Calculated properties

We ran r²SCAN on BaCuIn2 [Cmcm] and found that its D(EF) is 0.42 per eV per atom.
We ran r²SCAN on Nb2V3W2 [C2/m] and found that its density of states at the Fermi level with spin-orbit coupling is 1.11 per eV per atom and its atomisation energy per atom including spin-orbit effects is 5.97 eV atom⁻¹.
We ran r²SCAN on Ga3Mg3Zr2 [Pmmm] and found that its elastic stiffness constant C44 is 67.1 GPa, its elastic stiffness constant C55 is 70.3 GPa and its elastic stiffness constant C66 is 69.3 GPa.
When Ge2IrLaNi [I-4m2] is calculated with HSE, the size of the largest magnetic moment inside any nickel atomic sphere is 0.74 μB and the size of the largest magnetic moment inside any iridium atomic sphere is 0.12 μB.
We ran r²SCAN on Cu8S8Sn [P-4m2] and found that its heat of formation is -0.35 eV atom⁻¹.
We ran r2SCAN+U on Li3Mn2Cl8 [C2/m] and found that its μ_Mn is 4.15 μB.
We ran r2SCAN+U+rVV10 shifted to the HSE06 gap on BiI6MnRb [P312] and found that its n(E ⊥ c) at 589 nm is 2.35 and its refractive index at 589 nm for light polarized along c is 2.25.
We ran r²SCAN on Cs3Rh2O6 [R-3] and found that its Curie–Weiss θ is 803 K.
We ran r²SCAN on F7GeIn [P2_1] and found that its elastic stiffness constant C46 is 7.8 GPa.
When CoIrMgSn [F-43m] is calculated with r²SCAN, the maximum integrated spin magnetization within an atomic sphere is 1.45 μB.
When Al3N3Ti4Y2 [C2/c] is calculated with r²SCAN, the elastic stiffness constant C11 is 293 GPa, the elastic stiffness constant C12 is 65.3 GPa, the elastic stiffness constant C13 is 64.6 GPa, the elastic stiffness constant C22 is 292 GPa, the elastic stiffness constant C23 is 65.4 GPa and the elastic stiffness constant C33 is 279 GPa.
When GePt2Y2 [C2/c] is calculated with r²SCAN, the per-atom electron population of the occupied Ge(4p) states is 3.1 and the normalized first moment of the occupied Ge 4p projected density of states about EF is -3.33 eV.
We ran r²SCAN on AlCuLa [P-62m] and found that its per-atom electron population of the occupied La(5d) states is 2.4, its normalized first moment of the occupied La 5d projected density of states about EF is -2.17 eV, its per-atom electron population of the occupied La(4f) states is 0.2, its normalized first moment of the occupied La 4f projected density of states about EF is -1.56 eV, its per-atom electron population of the occupied Cu(3d) states is 9.6 and its normalized first moment of the occupied Cu 3d projected density of states about EF is -3.45 eV.
We ran r2SCAN+U on InCrAsO6 [P42nm] and found that its m* of holes parallel to the (001) plane is 2.4 m0 and its mh* along c is 3.8 m0.
We ran r2SCAN+rVV10 on Ca2Cl2S [R-3m] and found that its heat of formation is -2.66 eV atom⁻¹.
When Cl6NpPbRb [P-31c] is calculated with r2SCAN+rVV10, the heat of formation is -2.06 eV atom⁻¹.